Crystal; Symmetry; Functional; Result
Ti₂SeO; P-62m, no. 189; HSE06; "density of states within about 0.4 eV of the Fermi energy 0.104 states/eV per atom; ω_max(Γ) of the simulation cell 446.4 cm^-1"
intermetallic CaLa₂Ni₂; P2/m, no. 10; LDA; density of states within about 0.4 eV of the Fermi energy 0.929 states/eV per atom